DFT results

Ag2Cu (space group P3m1, trigonal), point defect Cd_{Ag} (site 3 of 6), 1 in 24
functional: DFT (r2SCAN)
substitution energy E_sub: -0.19 eV

orthorhombic Ba2SiO4 (space group Pnma), Mg substituting for Ba (20-fold site), 1 in 8
functional: DFT-PBEsol
substitution energy E_sub: 2.18 eV

La2AuCu4Si3 (space group C222, orthorhombic), point defect Sb_{Si} (4-fold site), 1 in 9
functional: DFT (r2SCAN)
substitution energy E_sub: -0.45 eV

L12 VPd3, point defect Sr_{V}, 1 in 8
functional: DFT-PBEsol
substitution energy E_sub: -0.30 eV

Hf4TiCN4 (space group I4/m), O substituting for N, 1 in 16
functional: DFT-PBEsol
substitution energy E_sub: -1.28 eV

ZnPbTi4N2 (space group P-6m2, hexagonal), point defect In_{Ti} (site 2 of 2), 1 in 16
functional: DFT (LDA)
remark: doubtful: it includes the strain energy of another functional's geometry
substitution energy E_sub: 4.55 eV

double perovskite strontium aluminum niobate, point defect Sb_{Nb}, 1 in 4
functional: DFT (r2SCAN)
substitution energy E_sub: 4.99 eV

Mn2Fe2PtNi11 (space group P2/m, monoclinic), point defect Co_{Fe}, 1 in 4
functional: DFT (r2SCAN)
substitution energy E_sub: 0.64 eV

calcium monoaluminate (space group P21/m, monoclinic), point defect Ti_{Al} (site 2 of 2), 1 in 16
functional: DFT-PBEsol
substitution energy E_sub: 1.45 eV

Pt9Sn2Sb (space group P4/mmm), Ir substituting for Pt (site 2 of 4), 1 in 18
functional: PET-OMat-S (machine-learned potential)
substitution energy E_sub: 0.56 eV

PtV2Te6, point defect Sb_{Te} (next to 1 Pt and 2 V) in a sheet, 1 in 18
functional: PET-OMat-S (machine-learned potential)
substitution energy E_sub: 0.68 eV

TiTaIr2 (space group P4/mmm, tetragonal), point defect Mo_{Ta}, 1 in 8
functional: r2SCAN+D3(BJ)
substitution energy E_sub: 0.82 eV

NaTePO5 (space group P-1, triclinic), point defect S_{O} (site 5 of 5), 1 in 20
functional: DFT (r2SCAN)
substitution energy E_sub: 3.59 eV

Ba2SrAu (space group P4/mmm, tetragonal), point defect Ca_{Ba}, 1 in 16
functional: hybrid DFT (HSE06)
substitution energy E_sub: 0.12 eV

tau4-FeAl3Si2 (space group Pbcn, orthorhombic), point defect Sb_{Si}, 1 in 8
functional: DFT-PBEsol
substitution energy E_sub: 0.85 eV

skutterudite rhodium triarsenide, point defect Ru_{Rh}, 1 in 8
functional: DFT-PBEsol
substitution energy E_sub: 0.71 eV